{"compound": "amorphous InGaZnO4 with 6.9 OH groups/nm²", "system": "N atom (in C11H24N3Zr; bonded to H, 2 C and Zr; donating an H bond to O) of reacted ZrCp(NMe2)3 (turned into C11H24N3Zr (with H from the slab, on Ga and O)), surface coverage 0.86 nm⁻²", "method": "r2SCAN ΔSCF on r2SCAN+rVV10 geometries", "remark": "not checked against measurements; one small patch, and a learned potential made the glass; the surface is metastable, as it has a lower form; other products may be lower", "core-level N 1s binding-energy shift (relative to N bonded to 2 C and Zr in gaseous ZrCp(NMe2)3) [eV]": 2.01, "initial-state part of the N 1s shift (relative to N bonded to 2 C and Zr in gaseous ZrCp(NMe2)3) [eV]": 2.51, "final-state (screening) part of the N 1s shift (relative to N bonded to 2 C and Zr in gaseous ZrCp(NMe2)3) [eV]": -0.50}
{"compound": "Si(100)-p(2×2) + 6.8 F/nm², adsorbed on the bare buckled-dimer surface", "system": "reaction HF(g) → F(surface) + 1/2 H2(g), cell area 1.18 nm²", "method": "rev-vdW-DF2//r2SCAN+rVV10", "remark": "r2SCAN+rVV10 missed its lab check on metals", "mean reaction energy (from zero up to this coverage) [eV]": -1.88}
{"compound": "O vacancy in a stack of orthorhombic Hf0.5Zr0.5O2 between W(001) electrodes", "system": "at interface 1, 2.0 Å away from the last atomic plane of the electrode, bonded to 2×Hf and 1×W, 7.5×10¹³ cm⁻²", "method": "DFT (r2SCAN)", "remark": "one site in one model", "number of Bader electrons that the electrode gains from the defect": 0.78, "shortest distance across the vacancy, W-Hf [Å]": 3.04}
{"compound": "dissociation of adsorbed MoF5 into MoF4* and F* on Si-terminated t-MoSi2(112) (tetragonal)", "method": "r2SCAN+rVV10//rev-vdW-DF2", "remark": "this method puts whole depositions too far uphill", "reaction energy (each species adsorbed separately) [eV]": -0.97}
{"compound": "In2O3 in the amorphous phase", "system": "In atom (neighbours O at 2.07, 2.10, 2.13 and 2.22 Å; H at 1.94 Å; nearest metal In at 3.30 Å; 1.94 Å from the defect) at an O vacancy holding two H (charge +2; as one H on metal and a hydroxyl; the missing O was bonded to 4 In; nearest metals In at 2.0 Å, In at 2.1 Å, In at 2.7 Å, In at 2.8 Å and In at 3.8 Å)", "method": "r2SCAN ΔSCF", "remark": "not checked against measurements; a learned potential made the glass; without the cell's charged background, about 0.2 eV higher per unit of positive charge", "core-level In 3d binding-energy shift (relative to its element's mean in the defect-free film) [eV]": 0.45}
{"compound": "hafnium oxide (HfO2)", "space_group": "#137", "system": "Er_Hf center, chemical potentials referenced to the elemental phases", "method": "hybrid DFT (HSE06)", "remark": "a hybrid suits this metal reservoir poorly; the guest's 4f shell is frozen; not checked against measurements", "formation energy with Fermi level in mid gap [eV]": 0.50, "most stable charge with Fermi level in mid gap [e]": -1, "formation energy with Fermi level at valence band top (charge -1) [eV]": 3.66}
{"compound": "α-quartz silica", "system": "Ir_Si center, net spin moment: 2 μB for charge -1, 1 μB for charge -2", "method": "HISS", "remark": "such values missed their lab check", "relaxation energy (charge -1, from the geometry of charge -2) [eV]": 1.16, "Huang Rhys factor (charge -1, from the geometry of charge -2)": 34, "effective phonon energy (charge -1, along the -1/-2 configuration coordinate) [meV]": 26, "relaxation energy (charge -2, from the geometry of charge -1) [eV]": 1.24, "Huang Rhys factor (charge -2, from the geometry of charge -1)": 35, "effective phonon energy (charge -2, along the -1/-2 configuration coordinate) [meV]": 28}
{"compound": "amorphous Si3N4 with 4.3 NH2 and 4.3 NH per nm²", "system": "reaction N-H* + MoO2Cl2 → N-MoO2Cl* + HCl at a full inhibitor layer of phenol (bound by phenol → C6H5O* + H*; 1.7 per nm²), less one molecule per cell,, 1.16 nm² cell", "method": "HSE06-D3(BJ)//r2SCAN+rVV10", "remark": "not checked against measurements; its edge-sharing tetrahedra may be unusually reactive; one patch of a glass that a learned potential made; the slab has a lower form", "transition-state energy (relative to the separated reactants) [eV]": -0.77, "activation barrier (from the adsorbed state) [eV]": 0.94, "reaction energy (from the separated reactants to the separated products) [eV]": -0.54}
{"compound": "amorphous In-Ga-Zn oxide (In:Ga:Zn = 3:2:1)", "system": "In atom (with a share of the trapped electrons; neighbours O at 2.10, 2.25, 2.33 and 2.40 Å; nearest metal In at 2.82 Å; 2.94 Å from the defect) at interstitial H (charge -1; as a hydroxyl; nearest metals In at 2.6 Å, In at 2.7 Å, In at 2.9 Å, In at 2.9 Å and Ga at 3.2 Å)", "method": "LAK ΔSCF on r2SCAN geometries", "remark": "not checked against measurements; a learned potential made the glass; it may ionize in a larger cell; metals trap two of the electrons, and in HSE06 such forms are almost never as stable as charge +1; without the cell's charged background, about 0.2 eV higher per unit of positive charge", "core-level In 3d binding-energy shift (relative to its element's mean in the defect-free film) [eV]": -0.17}
{"compound": "tetragonal (P42/nmc) Hf0.5Zr0.5O2 with Sm on 18.8% of the cation sites and compensating vacancies on 4.69% of the O sites", "system": "stress-free, one quasi-random Hf13Zr13Sm6O61 cell", "method": "HSE06 on r2SCAN+rVV10 geometries", "remark": "not checked against measurements; the tetragonal cell is distorted, and is tetragonal only on average; nearer to cubic than to tetragonal; 4f levels left out", "theoretical band gap (counting any defect levels) [eV]": 5.3}
{"compound": "clean Ru(0001) surface", "system": "reaction benzotriazole → C6H4N3* + H* (by C-H scission), supercell area 1.01 nm², p_gas = 10 Pa", "method": "transition-state theory on r2SCAN+rVV10", "remark": "this method missed its lab check on sticking probabilities; with estimated vibrations", "log10 of the prefactor of the reaction from the adsorbed state in s⁻¹ (250 °C)": 13.4, "log10 of the rate constant of the reaction from the adsorbed state in s⁻¹ (250 °C)": 5.4}
{"compound": "gas-phase reaction Hf(SiCl3)(NMe2)3 → Hf(NMe2)3 + SiCl3", "method": "CCSD(T)//PBE0-D3(BJ)", "remark": "not checked against measurements", "bond dissociation enthalpy at 298 K [kJ/mol]": 344.8}
{"compound": "F-covered AlN(0001) (3 F per 4 topmost Al)", "system": "Si atom (in Cl3Si; bonded to 3 Cl, and to F of the surface) of reacted SiCl4 (split into Cl3Si (on F) and Cl (on Al)), surface coverage 1.00 nm⁻²", "method": "r2SCAN ΔSCF on r2SCAN+rVV10 geometries", "remark": "its lab check passed, but had no case like this; the slab has an unscreened polarization field; the slab's own field lowers the top's lines by roughly 0.55 eV against the substrate's; other products may be lower", "core-level Si 2p3/2 binding energy (from the vacuum level of the adsorbate-free surface, calibrated to one measured line) [eV]": 110.97}
{"compound": "Sr on the Hf sublattice at the 180° domain boundary on (010) in polar orthorhombic HfO2 (Pca2_1, No. 29)", "system": "locally Pbca wall with tetragonal-mode reversal but no polar-layer shift, one q = -2 defect per 106 Å² of wall, located at (0, 0, 0) in the non-polar parent cell", "method": "LDA on r2SCAN+rVV10 geometries", "remark": "not checked against measurements; uncorrected for its images' field, which can attract the wall", "binding energy to the wall (positive if they attract) [eV]": 0.096, "size of its energy difference between the two domains [eV]": 0.000}
{"compound": "clean Mo(110) surface", "system": "reaction Hf(OiPr)4 → C12H27HfO4* + H* (by C-H scission; Hf(OiPr)4 = tetraisopropoxohafnium), supercell area 1.54 nm², p_gas = 10 Pa", "method": "transition-state theory on optB88-vdW//r2SCAN+rVV10", "remark": "r2SCAN+rVV10 missed its lab check on sticking probabilities; with estimated vibrations", "log10 of the net rate per site in s⁻¹, ignoring competing reactions (150 °C)": 4.1, "log10 of the net rate per site in s⁻¹, ignoring competing reactions (250 °C)": 4.1, "log10 of the net rate per site in s⁻¹, ignoring competing reactions (350 °C)": 4.0, "log10 of the net rate per site in s⁻¹, ignoring competing reactions (450 °C)": 4.0}
{"compound": "amorphous oxide with a metal composition of In:Ga:Zn = 1:3:2", "system": "O atom (bonded to 1 In, 1 Ga and 1 Zn; 3.08 Å from the defect) at an O vacancy holding two H (charge +2; as one H on metal and a hydroxyl; the missing O was bonded to 2 Ga and 1 Zn; nearest metals Ga at 1.9 Å, Ga at 2.0 Å, Zn at 2.9 Å, Ga at 3.3 Å and Ga at 3.3 Å)", "method": "HSE06 on r2SCAN geometries", "remark": "such values missed their lab check; a learned potential made the glass", "quadrupole coupling C_Q of ¹⁷O [MHz]": 5.30}